DFT results

HSE06 hybrid DFT run on diamond cubic silicon, defect pair of Sb on a lattice site and interstitial Si, M_tot = 0 μ_B at q = +3, M_tot = 1 μ_B at q = +2, metastable state at q = +2 (remark: the pair isn't bound at some charges) finished: (3+/2+) charge transition level above the VBM = 0.29 eV, (3+/2+) charge transition level below the CBM = 0.84 eV
rev-vdW-DF2//r2SCAN+rVV10 run on initially bare α-quartz SiO2(0001), closed by siloxane bridges, after replacing 7.0 O per nm² by S, reaction O(surface) + 1/2 S2(g) → S(surface) + 1/2 O2(g), 1.44 nm² cell (remark: not checked against measurements) finished: average reaction energy from zero to this coverage = 2.81 eV
TASK run on extra Si atom at an interstitial site near the SiO2/Si3N4 interface, depth 2.3 Å in amorphous Si3N4 measured from interface 1, bonds to 2 N in the +2 charge state and to 1 N and 3 Si in the -2 state (remark: one site in one model; includes a wider rearrangement of the stack; the defect moves or rebonds away from this site; not converged with the cell's size; the same calculation in HSE06 missed its lab check) finished: spacing of the (q/q−1) and (q+1/q) charge transition levels, U_eff = ε(q/q−1) − ε(q+1/q), at q = -1 = 0.75 eV
HSE06 hybrid DFT run on α-Al2O3 (R-3c), Hf on Al's site next to a vacancy of O, charge -1, spin 1, about C1 symmetry, nucleus: O with 4 Al at 1.85 to 2.08 Å, 3.24 Å from the atom with the most spin (remark: the ground state is unsure) finished: principal component of A(¹⁷O) with the smallest absolute value = -16.3 MHz, ¹⁷O principal hyperfine coupling constant (middle by magnitude) = -16.7 MHz, ¹⁷O HFC principal value A_ii (greatest in magnitude) = -25.1 MHz, core contribution to the ¹⁷O Fermi contact term = 2.09 MHz
HSE06 on r2SCAN geometries run on amorphous oxide of In and Ga in the atomic ratio 2:1, Ga atom (bonded to 5 O; 3.95 Å from the defect) at an O vacancy holding one H (charge +1; as H on metal; the missing O was bonded to 4 In; nearest metals In at 2.2 Å, In at 2.2 Å, In at 2.4 Å, In at 2.6 Å and In at 3.6 Å) (remark: such values missed their lab check; a learned potential made the glass) finished: ⁷¹Ga quadrupolar coupling constant C_Q = -29.0 MHz
r2SCAN molecular dynamics run on bare W(100) slab, one impact of a neutral 8 eV He atom, perpendicular impact, aimed 1.87 Å laterally from a surface W at the very top and 0.60 Å from a deeper W 1.5 Å beneath the top, 0 K slab, at the instant of greatest force on the projectile (remark: one trajectory, not a mean) finished: force on the incident particle = 13.1 eV/Å, d(projectile–nearest W) = 1.41 Å, signed depth of the projectile from the uppermost host atom (positive downward) = 0.38 Å, E_kin,proj = 1.22 eV
r2SCAN meta-GGA run on P63mc ZnO containing 2.6×10²¹ cm⁻³ of Bi_Zn substitutional defects (6.25% of Zn sites), periodic dopants in the neutral charge state, lattice vectors of the r2SCAN-relaxed undoped host, spin-orbit effects omitted (remark: not checked against measurements) finished: Fermi energy above the conduction band edge for jellium doping of the pure host to the same electron density = 1.785 eV
HSE06 hybrid DFT run on alpha-germanium, defect pair of N on a lattice site and Si on a lattice site, at the measured lattice, charge 0, spin 1/2, about Cs symmetry, nucleus: Ge with 3 Ge at 2.44 to 2.45 Å, with the most spin finished: Voronoi atomic spin population ρ = 0.481 electrons, l = 0 projected spin population in the atom's PAW sphere = 0.047 electrons, site-projected net spin of p character (PAW sphere) = 0.223 electrons, d contribution to the site's PAW-sphere spin magnetisation = -0.001 electrons